Formula  Symmetry  Case  Theory  Volume [Å^3/atom]
Fe$_2$Pd$_4$CuPt  Cmmm, no. 65  external pressure of 16 GPa  HSE06  13.2
Mg$_2$ZnO$_3$  P4/nmm, no. 129  -  r2SCAN  9.4
ZrTaV2Ge2  P4mm  -  HSE06  15.8
AlS  P63/mmc  -  optPBE-vdW  22.6
ordered Cd$_{0.75}$Zn$_{0.25}$S$_{0.25}$Te$_{0.75}$  R3m, no. 160  biaxial ε$_∥$ = -3%, (11$\bar{2}$0) plane  Stillinger-Weber (force field)  29.0
Heusler LiPd$_2$Ge  Fm$\bar{3}$m, no. 225  -  LDA  13.0
ordered Hg$_{0.5}$Zn$_{0.5}$Se$_{0.5}$S$_{0.5}$  Cc, no. 9  uniaxial strain ε = -2.4% along [010]  r2SCAN  23.9
Pb$_5$Si$_3$  Cm, no. 8  -  HSE06  32.4